First-principles data

Calculations on Mg2Pt9Au (P4/mmm) with r2SCAN yield a mean Bader charge on magnesium atoms of 1.67 e, a mean Bader charge on platinum atoms of -0.38 e and a mean Bader charge on gold atoms of 0.06 e. Calculations on Ag8Au4Bi intermetallic (Pmm2, orthorhombic) with r2SCAN yield a mean Bader charge on silver atoms of 0.12 e, a mean Bader charge on gold atoms of -0.31 e and a mean Bader charge on bismuth atoms of 0.25 e. With r2SCAN, we obtain for the radium gadolinium boride RaGdB12 (P4/mmm, tetragonal) a mean Bader charge on radium atoms of 1.41 e, a mean Bader charge on gadolinium atoms of 1.87 e and a mean Bader charge on boron atoms of -0.27 e. With r2SCAN, we obtain for the strontium nickel rhodium arsenide SrNiRhAs2 (P4/nmm, tetragonal) a mean Bader charge on strontium atoms of 1.38 e, a mean Bader charge on nickel atoms of -0.14 e, a mean Bader charge on rhodium atoms of -0.33 e and a mean Bader charge on arsenic atoms of -0.46 e. With r2SCAN, we obtain for Y12MgCu6 intermetallic (Im-3, cubic) a mean Bader charge on magnesium atoms of -1.90 e and a mean Bader charge on copper atoms of -1.84 e. With r2SCAN+U, we obtain for ZnCoSnF6 (P312) a mean Bader charge on zinc atoms of 1.51 e, a mean Bader charge on cobalt atoms of 1.54 e, a mean Bader charge on tin atoms of 1.71 e and a mean Bader charge on fluorine atoms of -0.79 e. Calculations on the zinc indium gallium oxide ZnInGaO4 (Cmcm, orthorhombic) with r2SCAN yield a mean Bader charge on zinc atoms of 1.30 e, a mean Bader charge on indium atoms of 1.99 e, a mean Bader charge on gallium atoms of 1.91 e and a mean Bader charge on oxygen atoms of -1.30 e. Calculations on YPt2CuAl intermetallic (I-4m2, tetragonal) with r2SCAN yield a mean Bader charge on yttrium atoms of 1.86 e, a mean Bader charge on platinum atoms of -1.89 e, a mean Bader charge on copper atoms of -0.04 e and a mean Bader charge on aluminum atoms of 1.95 e. With r2SCAN, we obtain for FePd9Sb2 (P4/mmm) a mean Bader charge on iron atoms of 0.84 e, a mean Bader charge on palladium atoms of -0.24 e and a mean Bader charge on antimony atoms of 0.65 e. With r2SCAN+U, we obtain for SrMnO3 (C2/c) a mean Bader charge on strontium atoms of 1.67 e, a mean Bader charge on manganese atoms of 1.90 e and a mean Bader charge on oxygen atoms of -1.19 e. Calculations on TiPd3Pt6 intermetallic (P2_1/m, monoclinic) with r2SCAN yield a mean Bader charge on titanium atoms of 1.67 e, a mean Bader charge on palladium atoms of 0.09 e and a mean Bader charge on platinum atoms of -0.33 e. With r2SCAN+rVV10, we obtain for K8AuI4Br3 (R-3m, rhombohedral) a mean Bader charge on potassium atoms of 0.83 e, a mean Bader charge on gold atoms of -0.81 e, a mean Bader charge on iodine atoms of -0.82 e and a mean Bader charge on bromine atoms of -0.85 e. With r2SCAN, we obtain for the samarium iridium boride SmIr2B2 (Fddd, orthorhombic) a mean Bader charge on samarium atoms of 1.72 e, a mean Bader charge on iridium atoms of -0.93 e and a mean Bader charge on boron atoms of 0.07 e. Calculations on the cesium magnesium palladium chloride CsMgPdCl6 (C2, monoclinic) with r2SCAN+rVV10 yield a mean Bader charge on cesium atoms of 0.90 e, a mean Bader charge on magnesium atoms of 1.74 e, a mean Bader charge on palladium atoms of 0.97 e and a mean Bader charge on chlorine atoms of -0.60 e. With r2SCAN, we obtain for CaPt3Ge (P4mm) a mean Bader charge on calcium atoms of 1.47 e, a mean Bader charge on platinum atoms of -0.67 e and a mean Bader charge on germanium atoms of 0.56 e. With r2SCAN, we obtain for V5Ge3B (P63/mcm) a mean Bader charge on vanadium atoms of 0.94 e, a mean Bader charge on germanium atoms of -1.15 e and a mean Bader charge on boron atoms of -1.26 e.